When PuNi2Si2 in I4/mmm is calculated with r2SCAN, the net spin moment is 0.00 Bohr magnetons per atom.
We ran r2SCAN+U on CuMn$_2$O$_4$ in Imma and found that its net spin moment is 1.00 Bohr magnetons per atom.
We ran r2SCAN on Ba$_3$CaIr$_2$O$_9$ in P$\bar{3}$m1 and found that its net spin moment is 0.00 Bohr magnetons per atom.
When Ba$_8$Ni$_6$N$_7$ in C2/c is calculated with r2SCAN, the net spin moment is 0.05 Bohr magnetons per atom.
We ran r2SCAN+rVV10 on KCuOsBr6 in P312 and found that its net spin moment is 0.22 Bohr magnetons per atom.
When CUBICON-type Na$_3$VP$_3$O$_9$N is calculated with r2SCAN+U, the net spin moment is 0.12 Bohr magnetons per atom.
We ran r2SCAN+rVV10 on LuFeBr in P$\bar{3}$m1 and found that its net spin moment is 0.38 Bohr magnetons per atom.
When Ba$_4$GdIr$_3$O$_{12}$ in C2/m is calculated with r2SCAN, the net spin moment is 0.00 Bohr magnetons per atom.
We ran r2SCAN on Hf$_4$Co$_3$Rh in R$\bar{3}$m and found that its net spin moment is 0.47 Bohr magnetons per atom.
When ZrMn$_6$Fe$_6$ in Cm is calculated with r2SCAN, the net spin moment is 1.50 Bohr magnetons per atom.
We ran r2SCAN on Fe$_2$CoRuSb$_8$ in P2/m and found that its net spin moment is 0.04 Bohr magnetons per atom.
We ran r2SCAN on V2MoFe in Fm-3m and found that its net spin moment is 0.12 Bohr magnetons per atom.
We ran r2SCAN on AgPd4O8 in R-3m and found that its net spin moment is 0.08 Bohr magnetons per atom.
We ran r2SCAN on Mn2CrGa in P4/mmm and found that its net spin moment is 0.94 Bohr magnetons per atom.
When Cs$_4$PuS$_4$ in I$\bar{4}$2m is calculated with r2SCAN+rVV10, the net spin moment is 0.00 Bohr magnetons per atom.
We ran r2SCAN on Na3Li2IrO6 in C2/m and found that its net spin moment is 0.17 Bohr magnetons per atom.